Calculated properties

Ag₃AsSe₄(1 0 0) surface (space group #31), thickness t = 4.0 Å
functional: DFT-PBEsol
surface energy: 0.39 J/m2